- cubic CdSe(110) on cubic ZnS(110): r2SCAN+rVV10 ideal work of separation 0.261 J/m2, minimum distance across the interface d_min 2.51 Å, interface dipole potential step ΔV -0.0720 eV
- tetragonal TaO2(110) on trigonal Te(10-10): r2SCAN+rVV10 (remark: this method failed a lab check: work of separation) ideal work of separation 0.857 J/m2
- rhombohedral CdCN2(01-12) on tetragonal Zr3GeO8(001): r2SCAN+rVV10 ideal work of separation 0.941 J/m2, minimum distance across the interface d_min 2.17 Å, interface dipole potential step ΔV -0.985 eV
- film of Ir(001) on CaO(001): r2SCAN+rVV10 (remark: this method failed a lab check: a work of adhesion's change between two substrates) ideal work of separation 1.25 J/m2, work of adhesion Wad (at most 2γ_metal) 1.25 J/m2, Young's contact angle 130 °